formula, system, functional, remark, result
α-cristobalite SiO2(101) at a hydroxyl coverage of 4.9 nm⁻² (one OH per silanol Si), "reaction O-H* + InEt3 → O-InEt2* + C2H6 (first ligand exchange), 1.63 nm² cell", HSE06-D3(BJ)//r2SCAN+rVV10, -, calculated energy gap of the unreacted thin slab including surface states 7.75 eV; vacuum-referenced highest occupied level of the unreacted slab -9.19 eV; vacuum-referenced LUMO level of the slab prior to the reaction -1.44 eV; calculated thin-slab E_g at the TS including surface states 4.95 eV; calculated thin-slab band gap with surface states for the product surface after any gaseous product has desorbed 5.26 eV; vacuum-aligned highest occupied eigenvalue of the slab in the final state without any gas-phase product -6.46 eV
(110)-oriented germanium in which every top surface atom carries one H atom, "etch step (*Ge)(*GeH)GeF2 + HCl(g) → (*GeH)GeClF2 + *GeH (HCl breaking the Ge-Ge back bond; once the site has reacted with 1 HF), 1.36 nm² cell", HSE06-D3(BJ)//r2SCAN+rVV10, "its k-points omit Γ, so the gap may be too wide", "calculated E_gap (thin slab, incl. surface states, before reaction) 2.41 eV; vacuum-aligned HOMO level of the starting slab -5.42 eV; E_LUMO − E_vac of the slab before reaction -3.01 eV; calculated E_g of the thin slab at the TS, surface states included 1.31 eV; calculated thin-slab band gap including surface states with the products adsorbed 2.39 eV"
(2×1)-reconstructed Si(100) surface with each dimer atom capped by a single H, "etch step (*Si)2(*SiH)Si• + FNO(g) → (*Si)2(*SiH)SiF + NO(g) (the dangling bond taking F from FNO), 1.18 nm² cell", HSE06-D3(BJ)//r2SCAN+rVV10, "its k-points omit Γ, so the gap may be too wide", "calculated E_gap (thin slab, incl. surface states, before reaction) 1.48 eV; vacuum-aligned HOMO level of the starting slab -5.30 eV; E_LUMO − E_vac of the slab before reaction -3.83 eV"
"Si3N4 (amorphous, surface NH2: 4.3 nm⁻², surface NH: 4.3 nm⁻²)", "etch step (*N)SiF3 + H2O(g) → *NH + SiF3(OH)(g) (H2O breaking the last Si-N back bond; once the site has reacted with 2 HF), at the Si that starts bonded to F at 1.58, F at 1.58, F at 1.58 and N at 1.67 Å, whose 1.67 Å bond breaks, 1.16 nm² cell", HSE06-D3(BJ)//r2SCAN+rVV10, "its edge-sharing tetrahedra may be unusually reactive; one patch of a glass that a learned potential made; one site of one small amorphous model; the surface is metastable, as it has a lower form", "calculated E_LUMO − E_HOMO of the reacted thin slab (surface states counted, any gas product removed) 4.25 eV; vacuum-aligned highest occupied level of the product slab, free of gaseous products -5.11 eV; E_LUMO of the reacted slab (E_vac = 0, any gas product removed) -0.85 eV"